Ge(110), with one H on each top Ge atom, etch step (*Ge)(*GeH)2GeH + NF2(g) → (*Ge)(*GeH)2Ge• + NHF2(g) (NF2• taking H), 1.36 nm² cell
functional: r²SCAN+rVV10
ZPE correction to the activation energy from the adsorbed state: -0.05 eV
ZPE correction to the transition-state energy relative to the separated reactants: -0.04 eV
ZPE correction to E_ads (before reaction): 0.02 eV
zero-point correction ΔE_ZPE to the energy of reaction from isolated reactants to isolated products: 0.16 eV

H-terminated Si(111) (one H per surface Si atom), etch step (*Si)SiBr3 + HBr(g) → *SiH + SiBr4(g) (HBr breaking the last Si-Si back bond; once the site has reacted with 2 HBr), supercell cross-section 1.15 nm²
functional: r²SCAN+rVV10
ZPE correction to the activation energy from the adsorbed state: -0.06 eV
ZPE correction to the transition-state energy relative to the separated reactants: -0.03 eV
ZPE correction to E_ads (before reaction): 0.03 eV

pristine GaAs(110), etch step COF2(g) → COF (on 1 As) + F (on 1 Ga) (COF2 breaking its C-F bond), supercell cross-section 1.35 nm²
functional: r²SCAN+rVV10
remark: the saddle covers only a later part of the step
ZPE correction to the activation energy from the adsorbed state: -0.06 eV
ZPE correction to the transition-state energy relative to the separated reactants: -0.04 eV

pristine Al(111) surface, reaction TaCl5 → TaCl4* + Cl* (dissociative adsorption), periodic surface cell, 1.10 nm²
functional: r²SCAN+rVV10
zero-point energy correction to the activation energy from the adsorbed state: -0.01 eV
zero-point energy correction to the transition-state energy relative to the separated reactants: -0.01 eV
ΔZPE_ads before reaction: 0.00 eV
ZPE correction to the reaction energy, separated reactants → product: -0.01 eV

MgO(100) clean surface, reaction NH3 → NH2* + H* (dissociative adsorption), periodic surface cell, 1.41 nm²
functional: r²SCAN+rVV10
remark: the saddle covers only part of the step; the saddle may be that of another motion
zero-point vibrational correction to Ea, from the start of the path: 0.00 eV
zero-point energy correction to the transition-state energy relative to the separated reactants: 0.06 eV

clean NiO(100) surface, ligand transfer O* + CCl4 → O-CCl3* + Cl*, which hands Cl to a top Ni atom (originally bonded to 5 O), 1.38 nm^2 surface supercell
functional: r²SCAN+rVV10
remark: its electronic state is in doubt; other bonds change too
zero-point correction to the activation barrier (from an intermediate): -0.06 eV
zero-point energy correction to the transition-state energy, relative to the separated reactants: -0.05 eV

clean In2O3(111), bixbyite (D5_3) structure, ligand transfer O* + MoF6 → O-MoF5* + F*, which hands F to a top In atom (originally bonded to 5 O), 1.78 nm^2 surface supercell
functional: r²SCAN+rVV10
zero-point correction to the activation barrier from the adsorbed state: -0.03 eV
zero-point energy correction to the transition-state energy, relative to the separated reactants: 0.03 eV
zero-point energy correction to the pre-reaction adsorption energy: 0.06 eV

otherwise unpassivated Ge(001)-(2×1), reaction Cl* + H* → HCl(g) (recombinative desorption) at facing atoms of two dimer rows (Ge-Cl and Sn-H), periodic surface cell, 2.56 nm²
functional: r²SCAN+rVV10
ZPE contribution to the activation energy: -0.09 eV
zero-point energy correction to the reaction energy to the separated products: -0.03 eV

amorphous SiO2 surface with 4.1 OH groups per square nanometer, reaction O-SiH2Me* + H2O → O-SiHMe(OH)* + H2 (co-reactant's ligand exchange; following O-H* + SiH3Me → O-SiH2Me* + H2; the grafted Si is bonded to one O of the surface), slab area 1.45 nm² per cell
functional: r²SCAN+rVV10
remark: one patch of a glass that a learned potential made
zero-point energy correction to the activation barrier from the adsorbed state: -0.09 eV
zero-point energy correction to the transition-state energy relative to the separated reactants: 0.03 eV
ZPE correction to E_ads (before reaction): 0.11 eV
ΔZPVE from isolated reactants to isolated products: -0.10 eV

5-coordinated surface site of GaF3 (01-12), ligand transfer F* + SiHCl(CH3)2 → H* + SiFCl(CH3)2, which hands H to a top Ga atom (originally bonded to 5 F), 2.01 nm^2 surface supercell
functional: r²SCAN+rVV10
zero-point correction to the activation barrier from the adsorbed state: -0.01 eV
zero-point energy correction to the transition-state energy, relative to the separated reactants: 0.03 eV
zero-point energy correction to the pre-reaction adsorption energy: 0.03 eV
reaction ZPE change, ΔZPE_rxn (separated products minus separated reactants): -0.02 eV

bare anatase TiO2(001), etch step NF3(g) → 2 F (each on 1 Ti) + NF (on 1 O), with the surface's Ti-O and Ti-O parted (NF3 breaking its N-F bond), 1.28 nm² cell
functional: r²SCAN+rVV10
remark: the surface is metastable, as it has a lower form
zero-point correction to the activation barrier from the adsorbed state: -0.04 eV
zero-point energy correction to the transition-state energy, relative to the separated reactants: -0.01 eV
zero-point energy correction to the pre-reaction adsorption energy: 0.04 eV
ZPE correction to the reaction energy (separated reactants → product): 0.03 eV

H-covered 3C-SiC(001)-2×1, reaction SiH3(g) + H* → SiH4(g) (abstraction by a radical) at a surface Si atom, 1.52 nm² cell
functional: r²SCAN+rVV10
zero-point energy correction to the activation energy from the adsorbed state: -0.11 eV
zero-point energy correction to the transition-state energy relative to the separated reactants: -0.06 eV
ΔZPE_ads before reaction: 0.05 eV
difference in zero-point energy between the separated products and the separated reactants (products minus reactants): 0.04 eV

RuO2(110) clean surface, reaction NH3 → NH2* + H* (dissociative adsorption), periodic surface cell, 1.18 nm²
functional: r²SCAN+rVV10
remark: r2SCAN+rVV10's magnetism here may be an artefact
zero-point energy correction to the activation energy from the adsorbed state: -0.15 eV
zero-point energy correction to the transition-state energy relative to the separated reactants: 0.00 eV
ΔZPE_ads before reaction: 0.15 eV
ZPE correction to the reaction energy, separated reactants → product: 0.08 eV

5-coordinated surface site of ScF3 (100), ligand transfer F* + Sn(acac)2 → acac* + SnF(acac), which hands acac to a top Sc atom (originally bonded to 5 F), 1.62 nm^2 surface supercell
functional: r²SCAN+rVV10
remark: the saddle covers only a later part of the step
zero-point vibrational energy correction to the reaction barrier from the path's starting geometry: 0.00 eV
zero-point energy correction to the transition-state energy, relative to the separated reactants: 0.00 eV

bare wurtzite ZnO(10-10), etch step CH2F2(g) → CH2F (on 1 O and 1 Zn) + F (on 1 Zn), with the surface's Zn-O formed, and Zn-O parted (CH2F2 breaking its C-F bond), 1.34 nm² cell
functional: r²SCAN+rVV10
ZPE correction to the activation energy from the adsorbed state: -0.05 eV
ZPE correction to the transition-state energy relative to the separated reactants: -0.02 eV
ZPE correction to E_ads (before reaction): 0.04 eV
zero-point energy correction to the reaction energy relative to the separated reactants: -0.01 eV